DFT results

Crystal, System, Functional, Remark, Reaction energy of the ligand's uptake [eV]
AlF3 (amorphous), "reaction Al(C2H5)2* + F* + Zn(C2H5)2(g) → Al(C2H5)3* + ZnF(C2H5)(g) at a top Al atom (originally bonded to 5 F), 1.39 nm² cell", RPBE//r²SCAN+rVV10, not checked against measurements; a state may be metastable; one site of one small amorphous model, 2.10
clean (0001) facet of α-Al2O3, "reaction Al(SCH3)* + CH3SH(g) → Al(SCH3)2* + H* (on O) at a top Al atom (originally bonded to 3 O), 1.37 nm² cell", r²SCAN+rVV10, not checked against measurements, -2.15
chlorinated monoclinic HfO2(-111) surface at a Cl coverage of 9.2 nm⁻², "reaction Hf(Me2amd)* + Cl* + H(Me2amd)(g) → Hf(Me2amd)2* + HCl(g) (Me2amd = N,N'-dimethylacetamidinate) at a top Hf atom (originally bonded to 4 O and 3 Cl), 1.31 nm² cell", ωB97M-V//r²SCAN+rVV10, not checked against measurements; includes the strain of a crowded layer; may include a rearrangement of the surface, 0.14